- ZnZr5Sb3 (space group P63/mcm), r²SCAN geometry: r2SCAN + Boltzmann transport with a constant relaxation time (remark: this method missed its lab check on Hall coefficients for a constant mean free path) weak-field ordinary Hall coefficient at 295 K with the magnetic field along the a axis 7.26 ×10⁻¹⁰ m³/C, low-field ordinary R_H (295 K, H ∥ c) -24.5 ×10⁻¹⁰ m³/C, direction-averaged initial slope dρ_H/dB of the ordinary Hall resistivity at 295 K (negative if electron-like) -3.32 ×10⁻¹⁰ m³/C
- amorphous InGaZnO4 cooled from the melt at 3 K/ps, Zn atom (with a share of the trapped electrons; neighbours O at 1.95, 1.95 and 2.04 Å; nearest metal Zn at 2.51 Å; 1.44 Å from the defect) at an O vacancy (charge 0; the missing O was bonded to 1 In, 1 Ga and 2 Zn; nearest metals Zn at 1.4 Å, Zn at 1.7 Å, In at 2.3 Å, Ga at 2.7 Å and Ga at 3.1 Å): r2SCAN meta-GGA (remark: not checked against measurements; a learned potential made the glass; includes a lasting rearrangement of the glass; with the core hole its sign may differ) initial-state ΔBE(Zn 1s) vs. the Zn mean in the defect-free film 0.78 eV, initial-state contribution to the Zn 1s binding energy shift, referenced to the same atom with no defect present 0.65 eV
- homogeneous gas reaction in which BCl3 and Al(CH3)3 swap ligands to yield BCl2CH3 and Al(CH3)2Cl: PW6B95-D3(BJ)//ωB97X-D3(BJ) (remark: not checked against measurements) singlet TS enthalpy relative to isolated reactants (T = 298 K) -1.8 kJ/mol
- gaseous RuMe(CO), name: carbonyl(methyl)ruthenium: ωB97M-V//ωB97X-D3(BJ) Ru 4d weight in the hole orbital created by vertical ionization 96 %, rms radius of the hole orbital for vertical ionization 1.1 Å